r2SCAN meta-GGA gives monoclinic Cd3SeTe2 [#8] a volume of 33.1 Å³ per atom. rSCAN predicts that orthorhombic CuMg6Sb [#38] has a density of states within about 0.4 eV of the Fermi level of 0.309 states/eV per atom. optB86b-vdW predicts that the point defect P_{Si} (site 6 of 9) in trigonal GeSi3 [#156] (with 11.1% phosphorus) (remark: doubtful) has a net spin moment of the cell of 0.145 μB and a largest spin moment on one atom of 0.020 μB. rVV10 predicts that the point defect V_{Br}^{0} (site 2 of 2) in orthorhombic Br3Cl3Ru2 [#38] (cell size N_atoms = 32) (remark: doubtful: the average over energy may be far from the value at the Fermi level itself, and can even change the other way) has a density of states within about 0.4 eV of the Fermi level of 0.632 states/eV per atom. GGA-PBEsol gives the (001) facet of cubic GeMo [#198] (7.4 Å slab) a work function of 4.26 eV. DFT-LDA gives the (100) facet of orthorhombic HfO4Sn [#65] (10.3 Å slab) (remark: doubtful: it includes the strain energy of another functional's geometry) a surface energy of 1.28 J/m². PET-MAD-S 1.6 (machine-learned potential) predicts that vanadium at the titanium position in rhombohedral HfSi2Ti [#166] (1/8 substitution) (remark: doubtful: it relaxed to a cell whose proportions differ from the given one's by over 8%) has a substitution energy of 0.92 eV. GGA-PBEsol gives Li3Al2GaO6 [C2/m] a static permittivity of 26.6. In the lab, PtS (P42/mmc) shows a band gap of 0.64 eV (thermal gap). HSE06@PBE gives cooperite (PtS) a calculated band gap of 1.58 eV. When F2Sr (Fm-3m) is measured, the ionisation energy is 10.96 eV (printed as work function, counted from valence band top). DFT-LDA predicts that the (110) facet of fluorite-type F2Sr (10.0 Å slab) has an ionization potential of 6.76 eV. HSE06@PBE predicts that the (010) facet of orthorhombic HfO4Zr [#59] (7.2 Å slab) has an electron affinity of 1.70 eV. GGA-PBEsol gives the (100) facet of tetragonal HfO4Si [#125] (7.5 Å slab) a calculated smallest direct gap of 3.985 eV. GGA-PBEsol gives the (100) facet of orthorhombic GeSi5W3 [#42] (9.1 Å slab) a surface energy of 2.42 J/m². GGA-PBEsol predicts that the point defect V_{Ta}^{0} (site 3 of 3) in rhombohedral Mo3Ta3W [#160] (cell size N_atoms = 28) has a density of states within about 0.4 eV of the Fermi level of 0.701 states/eV per atom. GGA-PBE predicts that hexagonal GeSn [#186] (remark: doubtful) has a shear modulus (Hill average) of 28.48 GPa, a Young's modulus (Hill average) of 70.73 GPa, an elastic constant C11 of 85.52 GPa, an elastic constant C12 of 28.35 GPa, an elastic constant C13 of 20.37 GPa and an elastic constant C33 of 101.7 GPa. SevenNet-l3i5 (machine-learned potential) predicts that monoclinic Ge2MgO6Zn [#15] has a volume of 11.6 Å³ per atom. DFT-LDA gives the point defect I_{S} in trigonal PtSSe5Sn2 [#156] (1/4 substitution) (remark: doubtful: it includes the strain energy of another functional's geometry) a substitution energy of 0.15 eV. LAK gives the (100) facet of tetragonal O2Zr [#137] (9.0 Å slab) an ionization potential of 5.42 eV. GLLB-SC predicts that SiGe5C6 [P31m] has a mean electron mass of 0.34 electron masses. GGA-PBEsol gives orthorhombic GaLiS2 [#31] a mean electron mass of 0.30 electron masses. r2SCAN meta-GGA gives orthorhombic HfN5Nb2TaZr [#44] a density of 10.52 g/cm³, a mean distance to the nearest neighbour of 2.202 Å, a lattice constant a of 3.142 Å, a lattice constant b of 4.429 Å, a lattice constant c of 16.03 Å and a mean distance from Zr to its 6 nearest neighbours of 2.240 Å. r2SCAN+D3(BJ)-ATM gives an atomically thin sheet of monoclinic S3SeSn2 [#8] (4 layers thick) (remark: doubtful) an ionization potential of 6.18 eV. PET-OMAD-S (machine-learned potential) gives orthorhombic C3Ta2Zr [#71] a volume of 11.4 Å³ per atom. rigid-ion Morse (force field) predicts that trigonal MgO4Zn3 [#156] has a volume of 11.7 Å³ per atom.